| Compound | Symmetry | System | Theory | Remark | Result |
|---|---|---|---|---|---|
| a 6-atom Nb cluster on bare MgO(100) | - | lowest form found, unreacted with the surface | rev-vdW-DF2 | the same calculation in r2SCAN+rVV10 missed its lab check | energy gain per atom on clustering of isolated adatoms (positive if clustering is favourable) 3.37 eV; detachment energy of one atom to an isolated adatom 4.37 eV; energy per metal atom referenced to the bulk phase of the metal 2.32 eV; fragmentation energy into adsorbed clusters of 4 and 2 atoms 3.67 eV; fragmentation energy into adsorbed clusters of 3 and 3 atoms 5.55 eV |
| reaction Mo((CH3)3CN)2(N(CH3)2)2* → Mo(CH3C(CH2)(CH3)N)((CH3)3CN)(N(CH3)2)2* + H* on Si-terminated tetragonal MoSi2(112) precovered with 4.8 H per nm² | - | supercell area of 1.65 nm² | rev-vdW-DF2 | - | transition-state C–H bond length for the bond being broken 1.57 angstrom; TS imaginary mode frequency with a frozen slab (absolute value) 1327 cm⁻¹; transition-state net Bader charge of the adsorbate -1.16 e; ΔE_ZPE‡ for the forward reaction -0.20 eV |
| formation of H2O and Ge(OOH)(SiH3)3 from H2O2 and Ge(OH)(SiH3)3 in aqueous solution | - | un-ionized molecules at 1 M in pure water, without explicit solvation | ωB97M-V/C-PCM//B3LYP-D4 | checked against only a few measurements | ΔrG(25 °C) 2.7 kJ/mol |
| Cu in place of Si at the MoSi2(110) (tetragonal) / TaN(0001) (WC-type, Ta-terminated) coincidence interface | - | substitution at the most open Si site, coverage one solute per 0.71 nm², 4 and 9 surface cells matched, relative rotation 0.1°, TaN strained 2.8% and 2.5% | r2SCAN | not checked against measurements; an idealized interface, with no sites tried inside the TaN | segregation energy relative to a substitutional site in bulk MoSi2 (negative = favorable segregation) -0.73 eV |
| a free-standing (-111) film of 6 cation layers cut from monoclinic (P21/c) Hf0.5Zr0.5O2 | - | Hf and Zr in alternate planes, bare, doped with 1 La for Hf and 1 F for O per 44 Å² cell, dopants in the second cation layer | PBEsol on r2SCAN+rVV10 geometries | not checked against measurements | La incorporation energy from hexagonal La2O3 and HF with monoclinic HfO2 and H2O formed 0.080 eV per La; ΔE_vac(doped) − ΔE_vac(undoped) with ΔE_vac taken as dopant-side face minus far face 0.44 eV |
| fully strained Si0.5Ge0.5 on Si(001) | - | Ge atom (bonded to 3 Si at 2.39 to 2.48 Å; 2.0 Å from the defect's centre; 7.8 Å into the Si0.5Ge0.5 from the other interface) at a Si vacancy (charge -2; 7.7 Å into the Si0.5Ge0.5 from the interface) in a stack | r2SCAN ΔSCF on HSE06 geometries | atoms' shifts narrowly missed their lab check; one small model of the interface; not converged with the cell's size | Ge 2p binding energy minus its average over interior sites of the Si0.5Ge0.5 without the defect -1.05 eV |
| Hf0.5Zr0.5O2 (polar orthorhombic Pca2₁) doped with Sr on 3.12% of the cation sublattice and charge-balanced by vacancies on 1.56% of O sites | - | epitaxially strained to the (111) plane of the polar phase at +1% biaxial strain, in its own lowest-energy orientation, single Zr16Hf15SrO63 SQS | PBEsol | not checked against measurements | ΔE relative to the polar Pca2_1 film 0.0 meV per formula unit |
| Si on C's site near the interface of SiO2 on 4H-SiC(1-100) | - | 1.9 Å into the 4H-SiC from interface 1, at a site bonded to 4 Si | HISS | one site in one model; the same calculation in HSE06 missed its lab check | effective correlation energy U (negative for negative-U behavior), charge state +1 0.83 eV |
| germanium in place of an tungsten atom in amorphous W2C | - | sample mean, one value per site | PBEsol on r2SCAN geometries | not checked against measurements; a learned potential made the glass; only 2 sites gave a value; sites were chosen for an easy hop of the host's atom | vacancy exchange barrier with a neighboring W vacancy 0.53 eV |
| gaseous Mo(O)H | - | name: hydridooxomolybdenum | binary-encounter-Bethe (BEB) theory on G0W0 levels//ωB97X-D3(BJ) | not checked against measurements | total electron ionization (EI) cross-section maximum 7.60 Å²; electron energy E_max at peak ionization cross section 74 eV |
| an adatom of N on free-standing monolayer WSi2N4 | - | - | r2SCAN+rVV10 | - | most stable charge state for EF at midgap -1 e |
| amorphous indium gallium zinc oxide with an atomic ratio of In:Ga:Zn = 3:1:1 | - | O atom (bonded to 3 In and 1 Zn; 3.07 Å from the defect) at an O vacancy holding one H (charge +1; as H on metal; the missing O was bonded to 3 In and 1 Zn; nearest metals In at 2.1 Å, In at 2.2 Å, Zn at 2.2 Å, In at 2.4 Å and Ga at 2.9 Å) | r2SCAN | not checked against measurements; a learned potential made the glass; without the cell's charged background, about 0.2 eV higher per unit of positive charge; with the core hole its sign may differ | initial-state O 1s core-level binding energy shift relative to the O average in the defect-free film -0.39 eV; initial-state oxygen 1s core-electron binding energy minus that of the same atom without the defect -0.06 eV |
| amorphous Ga-Zn oxide (Ga:Zn = 5:1) | - | Ga atom (bonded to 4 O; 2.77 Å from the defect) at an O vacancy holding one H (charge +1; as H on metal; the missing O was bonded to 3 Ga; nearest metals Ga at 1.8 Å, Ga at 1.8 Å, Ga at 2.0 Å, Zn at 2.9 Å and Ga at 3.0 Å) | HSE06 on r2SCAN geometries | such values missed their lab check; a learned potential made the glass | ⁷¹Ga quadrupolar coupling constant C_Q -9.3 MHz |
| corundum-type gallium oxide | - | tungsten on the gallium site (W_Ga), defect charge +3, conc. 1E20 cm-3, w/o free-carrier scattering, directional avg. | r2SCAN + T-matrix and Boltzmann transport | this method missed its lab check on dopants that give free carriers | lattice thermal conductivity at 300 K with defect scattering from the mass difference only 14.0 W/(m K) |
| low quartz (silica) | - | sulfur on the oxygen site next to the lithium interstitial (S_O–Li_i), net spin moment: 1 μB for charge 0, 0 μB for charge -1 | DD-r2SCAN | one charge is never the lowest (negative U); such barriers missed their lab check, and real ones can be far lower | electron capture barrier Eb (classical, CCD, initial charge state q = 0) 0.31 eV; Marcus activation energy for electron capture by the defect in charge state 0 0.13 eV |
| nickel monoaluminide (NiAl) | Pm-3m | kink in a step parallel to the [1-11] direction on the (110) facet, no reconstruction, vicinal (10 7 -2) cell with kinks every 11.6 Å along the step and 8.5 Å terraces, kink missing 0.5 Al atoms compared with bulk plus terraces, mean over Ni with coordination number 10 at a 2.98 Å cutoff | PBEsol | - | displacement Δz from the ideal bulk site along the outward normal of the vicinal surface -0.12 angstrom; mean bond strain with respect to the bulk crystal -1.8 %; εd − EF (occupied states only) -1.98 eV |
| bare AlN(10-10) slab | - | etch step CF3I(g) → CF2 (on 1 Al) + F (on 1 Al) + I (on 1 Al), where the CF2 is held only through its F, with no bond from its C to the surface (CF3I breaking its C-I bond), cell area 0.93 nm² | transition-state theory on RPBE//r2SCAN+rVV10 | not checked against measurements | log₁₀ of the barrier-crossing rate (s⁻¹ per free site) from the gas phase at 250 °C and 1 Torr -6.0; log₁₀ of the barrier-crossing rate (s⁻¹ per free site) from the gas phase at 600 °C and 1 Torr -2.9; log10 k (k in s⁻¹, reaction from the adsorbed state, 25 °C) -7.3; log10 k (k in s⁻¹, reaction from the adsorbed state, 250 °C) 1.3; log10 k (k in s⁻¹, reaction from the adsorbed state, 600 °C) 5.8 |
| Pd2Si | P-62m | interstitial B, under 1 bar each of B2H6 and H2, if no compound forms | RPBE on rescaled r2SCAN geometries | not checked against measurements | log10 of the boron solubility (atoms per host atom) at 100 °C -7.4 |
| gas-phase insertion pathway from RhH(CO)4 + SiCl2 to Rh(SiHCl2)(CO)4 | - | - | ωB97X-D3(BJ) | - | reaction entropy change ΔS at 298 K and a pressure of 1 bar -175.8 J/(mol K); change in zero-point energy on reaction 7.5 kJ/mol |
| interstitial H in amorphous In-Si-O with an In/Si atomic ratio of 14/1 | - | - | r2SCAN | a learned potential made the glass; not checked against measurements; the RPA puts such levels lower in energy | standard deviation over sites of the (+1/-1) transition level (only hydride configurations counted for charge -1) 0.14 eV |
| HfO2(-111) (monoclinic), bare then modified, O ⟶ 2 F at 10.7 nm⁻² | - | recoil ejection of HfF2 from the surface, HfF2 given 10.88 eV along the outward surface normal as one unit, bound by 4 Hf-F bonds, Hf 1.63 Å beneath the top atom, 1.31 nm² cell, T = 0 K, one MD run, leaving fragment counted as the kicked atoms and any ligands that stayed on them, without those that detached | r2SCAN molecular dynamics | may be off, as the trajectory didn't conserve energy well | rise of the departing fragment at 16.85 fs 0.51 angstrom; rise of the departing fragment at 34.72 fs 1.01 angstrom; rise of the departing fragment at 55.72 fs 1.52 angstrom; rise of the departing fragment at 82.72 fs 2.05 angstrom; rise of the departing fragment at 109.72 fs 2.51 angstrom; rise of the departing fragment at 147.46 fs 3.03 angstrom |
| cleavage of adsorbed N2H4 into 2 surface-bound NH2 fragments on the (111) surface of iridium already carrying 1.9 acetylacetonate groups per square nanometer | - | 1.61 nm² cell, acac: acetylacetonate | RPBE//rev-vdW-DF2 | any barrier to entering the layer is left out | saddle-point energy with respect to the gaseous reactant -0.44 eV |
| gas-phase dissociative electron attachment e⁻ + LaEt2(OH) → LaEt(OH)⁻ + C2H5 | - | - | ωB97M-V//ωB97X-D3(BJ) | not checked against measurements | thermochemical threshold at 0 K 2.05 eV |
| reaction Hf(MeCp)2(CH3)* → Hf(MeCp)(CH3)* + (MeCp)* on Si-terminated HfSi(210) (axes b < c < a) | - | - | rev-vdW-DF2 | - | transition-state Hf–C bond length for the bond being broken 2.85 angstrom; TS imaginary mode frequency with a frozen slab (absolute value) 68 cm⁻¹; transition-state net Bader charge of the adsorbate -0.14 e; ΔE_ZPE‡ for the forward reaction -0.02 eV |
| zinc-blende boron phosphide | F-43m | nitrogen interstitial (N_i), 1E20 defects/cc, defect charge -1, free-carrier scattering off | PBEsol (partly with r2SCAN force constants) + T-matrix and Boltzmann transport | the same calculation in r2SCAN missed its lab check on dopants that give free carriers; from a small supercell, whose images affect the defect strongly; rough, as an atom is too loosely held to be harmonic | defect contribution to the mean phonon scattering rate at 1.5 THz 0.071 ns⁻¹; defect contribution to the mean phonon scattering rate at 2 THz 26 ns⁻¹; defect contribution to the mean phonon scattering rate at 3 THz 0.88 ns⁻¹; defect contribution to the mean phonon scattering rate at 4 THz 2.7 ns⁻¹; defect contribution to the mean phonon scattering rate at 6 THz 57 ns⁻¹; defect contribution to the mean phonon scattering rate at 8 THz 76 ns⁻¹ |
| amorphous In-Ga-Zn oxide (In:Ga:Zn = 3:2:1) | - | O atom (bonded to 2 Ga and 1 Zn; to 2 Ga and 2 Zn without the defect; 3.31 Å from the defect) at interstitial H (charge +1; as a hydroxyl; nearest metals Zn at 2.4 Å, In at 2.6 Å, Zn at 2.8 Å, Ga at 3.2 Å and Ga at 3.4 Å) | r2SCAN | such values missed their lab check; a learned potential made the glass | ¹⁷O quadrupole coupling constant (C_Q) -4.75 MHz; ηQ 0.81 |
| rock salt Al0.67Sc0.33N with C on 4.17% of the anion sites and O on 4.17% of the anion sites | - | σ = 0, single SQS configuration, Al32Sc16C2N44O2 | r2SCAN+rVV10 | not checked against measurements | a lattice parameter 4.222 angstrom |
| niobium phosphide (NbP) | I4_1md | suspended (112)-oriented film, 1.09 nm in thickness,, 10-atomic-layer slab, asymmetric termination, ordered H adsorption on the Nb-terminated top side at a coverage of 3.4 × 10¹⁴ atoms/cm² | PBEsol on rescaled r2SCAN geometries | functionals differ widely on its moments | maximum atomic magnetic moment 0.00 μB |
| amorphous indium gallium zinc oxide with an atomic ratio of In:Ga:Zn = 1:2:1 | - | O atom (bonded to 2 Ga and 1 Zn; 3.70 Å from the defect) at interstitial H (charge +1; as a hydroxyl; nearest metals Ga at 2.4 Å, Ga at 2.4 Å, Zn at 2.6 Å, Zn at 2.7 Å and In at 2.8 Å) | HSE06 on r2SCAN geometries | such values missed their lab check; a learned potential made the glass | ¹⁷O quadrupole coupling constant (C_Q) 5.73 MHz |
| alpha-alumina | - | arsenic on the aluminum site (As_Al), net spin moment: 0 μB for charge 0, 1 μB for charge -1 | HISS | such values missed their lab check | Franck-Condon photoionization energy for electron release from charge -1 5.06 eV; vertical luminescence energy for valence-band hole capture, initial defect charge -1 4.38 eV; E_opt (vertical), hole photoionization to the valence band from charge 0 9.43 eV |
| Si at the coincidence interface of Mo(110) with two sheets of graphene | - | solute coverage of one atom per 1.12 nm², surface unit cells matched 16:22, relative rotation 6.2°, -0.1% and -2.6% strain on graphene | r2SCAN+rVV10 | the same calculation in r2SCAN missed its lab check; an idealized interface, with no sites tried inside the graphene | solute-induced change in the work of separation per solute atom in the Rice-Wang model, solute on the Mo side after fracture (negative = embrittling) -0.19 eV; change in work of separation per unit area (solute on the Mo fracture surface) -0.03 J/m2 |
| B atom dissolved interstitially in amorphous Ta2N | - | initial guess: largest voids, structure relaxed, mean across sites | RPBE on r2SCAN geometries | not checked against measurements; a learned potential made the glass; an estimate, as the glass settled further at some sites | solution energy relative to bulk B -0.34 eV |